First-principles data

Q: What does PBEsol give for AgIn₁₂Bi₆ in No. 148?
A: The a is 11.54 angstrom, the c is 13.77 angstrom, the ρ is 8.595 g/cc, the ⟨dNN⟩ is 3.073 angstrom and the min. internuclear distance is 3.066 angstrom.

Q: What does r2SCAN give for Tl incorporated on the Hg sublattice in HgZn₂S₂Se in No. 156 (1 in every 4 substituted)?
A: The a is 3.991 angstrom, the c is 10.02 angstrom, the average distance from the dopant site to its 4 nearest neighbors is 2.692 angstrom and the relative variation of the volume per atom is 1.695 %.

Task: estimate the r2SCAN result for Bi substituting for S (site 3 of 3) in hexagonal Ga2S3 in P61 (1 in 18).
Answer: a 6.561 angstrom, c 18.15 angstrom, average distance from the dopant site to its 2 nearest neighbors 2.620 angstrom and relative variation of the volume per atom 3.002 %

Q: What does r2SCAN give for Ti incorporated on the Cd sublattice in wurtzite CdSe in No. 186 (25% Ti-doped)?
A: The a is 4.327 angstrom, the c is 7.019 angstrom, the average distance from the dopant site to its 4 nearest neighbors is 2.606 angstrom and the relative variation of the volume per atom is -1.407 %.

Task: estimate the r2SCAN result for MgScNi in P4/mmm.
Answer: a 3.191 angstrom and c 10.39 angstrom

Q: What does r2SCAN give for Bi incorporated on the Pd sublattice (site 2 of 2) in TiAl3-type Pd₃In (1 in every 24 substituted)?
A: The a is 4.081 angstrom, the c is 7.874 angstrom, the average distance from the dopant site to its 12 nearest neighbors is 2.926 angstrom and the relative variation of the volume per atom is 2.588 %.

Task: estimate the r2SCAN result for Y incorporated on the Sc sublattice in ScSbTe₃ in No. 62 (25% Y-doped).
Answer: a 10.76 angstrom, cell parameter along the b axis 4.255 angstrom, c 15.05 angstrom, average distance from the dopant site to its 6 nearest neighbors 3.070 angstrom and relative variation of the volume per atom 2.261 %

Q: What does r2SCAN give for Nb₂ZnAl₃ in No. 194?
A: The a is 5.135 angstrom, the c is 8.109 angstrom, the ρ is 5.958 g/cc, the ⟨dNN⟩ is 2.652 angstrom and the min. internuclear distance is 2.497 angstrom.

Task: estimate the r2SCAN result for Al substituting for Zn in KLiZnO2 in C2/m (1 in 6).
Answer: a 10.79 angstrom, cell parameter along the b axis 3.349 angstrom, c 8.260 angstrom, average distance from the dopant site to its 4 nearest neighbors 1.793 angstrom and relative variation of the volume per atom 2.748 %

Task: estimate the r2SCAN result for CaIr₄Zn₈ in No. 139.
Answer: a 8.545 angstrom and c 5.577 angstrom

Q: What does r2SCAN give for Sn incorporated on the Al sublattice in Ru₂CoCu₄Al in No. 160 (1 in every 4 substituted)?
A: The a is 4.141 angstrom, the c is 20.39 angstrom, the average distance from the dopant site to its 14 nearest neighbors is 2.771 angstrom and the relative variation of the volume per atom is 1.880 %.

Q: What does r2SCAN give for La incorporated on the Y sublattice (next to 3 As and 3 Te) in Y₃AsTe₂ in No. 164 (1 in every 12 substituted)?
A: The a is 4.272 angstrom, the c is 10.69 angstrom, the average distance from the dopant site to its 6 nearest neighbors is 3.104 angstrom and the relative variation of the volume per atom is 1.468 %.